First-principles data

PuCe2Br8 (space group C2/m)
functional: r2SCAN+rVV10
number of electrons in occupied 4p states per Br atom: 5.3
normalized first moment of the occupied Br 4p projected density of states about E_F: -4.56 eV

Al2Ca2O5 (space group Fmmm)
functional: r2SCAN shifted to the HSE06 gap
long-wavelength refractive index: 1.75
ε_inf: 3.06
RI at 589 nm: 1.77
birefringence Δn at long wavelengths: 0.026
birefringence value (Δn) at λ = 589 nm: 0.027
Abbe number V_d: 57

CuInO5P (space group Pnma)
functional: r²SCAN
C44: 65.3 GPa
C55: 66.3 GPa
C66: 36.5 GPa

Ca4N2HBr (space group R-3m)
functional: r²SCAN
shear modulus μ: 40.4 GPa
Young's modulus: 98.2 GPa
Poisson ratio (ν): 0.22
ρ: 3.08 g/cm3
B: 56.0 GPa
universal anisotropy index (5G_V/G_R + K_V/K_R − 6): 0.31

Y4Ir3Ag (space group R-3m)
functional: r²SCAN
N_4d(E_F) of Y in states/(eV·Y atom): 0.42
N_5d(E_F) of Ir in states/(eV·Ir atom): 0.32
N_4d(E_F) of Ag in states/(eV·Ag atom): 0.072

CuLaS2 (space group Pnma)
functional: r2SCAN shifted to the HSE06 gap
refractive index along the a axis at 589 nm: 2.68
refractive index at 589 nm for light polarized along b: 2.83
index of refraction along c at a wavelength of 589 nm: 2.80

Ti2Gd2O7 (space group C2/m)
functional: r²SCAN
average spin moment per Gd atom including induced moments: 7 μ_B

ScTe3 (space group P21/m)
functional: r2SCAN+rVV10
N_3d(E_F) of Sc in states/(eV·Sc atom): 0.26
N_5s(E_F) of Te in states/(eV·Te atom): 0.004
N_5p(E_F) of Te in states/(eV·Te atom): 0.29

Li2ZnSiTe4 (space group I-4)
functional: r2SCAN+rVV10
formation enthalpy: -0.61 eV/atom

Zn2Ag9Mg (space group P4/mmm)
functional: r²SCAN
density of states at the Fermi level: 0.28 per eV per atom

Ni9Mg2Gd (space group R-3m)
functional: r²SCAN
total magnetic moment per atom: 0.32 μ_B/atom

Rh3Li3GeO8 (space group R-3m)
functional: r²SCAN
average net Bader charge per Li atom: 0.91 e
average net Bader charge per Rh atom: 1.32 e
average net Bader charge per Ge atom: 2.43 e
average net Bader charge per O atom: -1.14 e